Computed values

CuNbF6 [R-3]
functional: r²SCAN+D4
volumetric mass density: 4.21 g/cm3
ΔE vs. competing phases: 30 meV atom⁻¹